Simulation summary

Task: estimate the HSE06 result for a (11-20) film of TaNi2P2 (about 15 Å thick (on the ordered crystal's own axes), with Co for the outermost Ni).
Answer: density of electronic states g(E) within roughly 0.2 eV on either side of the Fermi level 0.269 states/eV per atom, spin polarisation near the Fermi level 5.75 % and largest local magnetic moment (spin contribution) 1.585 μ_B

Task: estimate the mBEEF result for a (11-20)-oriented surface of CaTlSbCl₆ (space group P312) (7.0 Å film).
Answer: ionization energy 7.32 eV

Task: estimate the HSE12 result for Rb₂ReI₆ (space group Fm-3m) (remark: not the ground state).
Answer: calculated band-gap energy 2.42 eV

Task: estimate the PBEsol result for a film, in (11-20) orientation, of Ta₃TiC₄ (about 8 Å thick ({110} on the underlying cubic axes), with Nb for the outermost Ta).
Answer: work function φ 3.85 eV

Task: estimate the r2SCAN result for a (10-10)-oriented surface of YPt₂Ge (space group P6₃/mmc) (15.0 Å film).
Answer: work function φ 3.68 eV

Q: What does PBEsol give for Sn substituting for Pd in Pd3Te8 (space group R-3) (1 in 9)?
A: The substitutional energy is 1.19 eV.

Task: estimate the r2SCAN+SOC result for YGa5Al (space group P4/mmm).
Answer: density of electronic states g(E) within roughly 0.4 eV on either side of the Fermi level 0.355 states/eV per atom

Q: What does PBEsol give for the (11-20) surface of InGa3N2As2 (space group P3m1) (5.4 Å film)?
A: The E_vac − E_CBM is 4.52 eV.

Q: What does PET-OMat-S (machine-learned potential) give for a neutral missing Ga atom (VGa) (site 1 of 3) in Ga₅N₂As₃ (space group C2) (30-atom cell, from the pure elements)?
A: The ΔEf is 2.85 eV.

Q: What does PET-OMat-S (machine-learned potential) give for substitutional Sn on the vanadium site (Sn(V)) in 1T-VSe₂ (1 in 9) (remark: not the ground state; doubtful: it includes the strain energy of another functional's geometry)?
A: The substitutional energy is 1.93 eV.

Q: What does r2SCAN give for S substituting for Cl in a sheet of InAlCl6 (1 in 24)?
A: The total spin magnetic moment of the cell is 1 μ_B and the largest local magnetic moment (spin contribution) is 0.667 μ_B.

Task: estimate the EAM (force field) result for ZrTi₄Co (space group P4/mmm) (remark: doubtful: it relaxed to a cell whose proportions differ from the given one's by over 8%).
Answer: stiffness matrix element C44 71.90 GPa, polycrystalline Poisson's ratio ν (Hill average) 0.359, longitudinal sound velocity vl (polycrystalline) 5.314 km/s, shear sound speed (polycrystalline) 2.494 km/s and ΘD (elastic) 322.4 K

Q: What does HISS give for a (10-10)-oriented surface of Zr₂Fe₃Si (space group P6₃/mmc) (12.8 Å film)?
A: The work function φ is 3.72 eV.

Q: What does r2SCAN give for In substituting for Mo in W2MoAl3N6 (space group P3m1) (1 in 4)?
A: The substitutional energy is 2.57 eV.

Task: estimate the MS0 result for Pb₆SnS₇ (space group R-3) (remark: doubtful: it includes the strain energy of another functional's geometry).
Answer: formation energy per atom -0.47 eV per atom

Task: estimate the HISS result for a two-dimensional crystal of Sb₂S₃ (space group P2₁/c) (2 layers).
Answer: ionization energy 6.57 eV

Q: What does GAM give for substitutional S on the P site (SP) in AlP (space group P4₂/mnm) (1 in 32) (remark: doubtful)?
A: The substitutional energy is 0.56 eV.

Q: What does r2SCAN give for CsKZnSn (space group P2₁/m)?
A: The calculated largest gap near EF is 0.238 eV and the calculated occupied-unoccupied gap is 0.238 eV.

Q: What does HSE06 give for Ir substituting for Rh in InRhF6 (space group R-3) (1 in 4) (remark: doubtful: it includes the strain energy of another functional's geometry)?
A: The substitutional energy is 1.27 eV.

Q: What does PBEsol give for the (110) surface of Pt5Al (space group P4/mmm) (3.9 Å film)?
A: The density of electronic states g(E) within roughly 0.2 eV on either side of the Fermi level is 1.222 states/eV per atom.

Q: What does PBEsol give for a neutral Al vacancy (next to 6 Al and 6 Hf) in Hf3VAl2C2 (space group P3m1) (32-atom cell)?
A: The density of electronic states g(E) within roughly 0.4 eV on either side of the Fermi level is 0.533 states/eV per atom, the spin polarisation near the Fermi level is 2.00 % and the largest local magnetic moment (spin contribution) is 0.033 μ_B.

Q: What does PBEsol give for a neutral S interstitial in Pb2CdSn2S5 (space group C2/m) (30-atom cell, from the pure elements)?
A: The ΔEf is 0.95 eV.

Q: What does r2SCAN give for substitutional Au on the Co site (AuCo) (site 3 of 4) in Ta₂Nb₂RuCo₇ (space group C2/m) (1 in 21)?
A: The density of electronic states g(E) within roughly 0.4 eV on either side of the Fermi level is 1.359 states/eV per atom.

Q: What does r2SCAN give for Rh₂Ni₃ (space group R-3m) (remark: doubtful)?
A: The volume is 12.1 Å³/atom.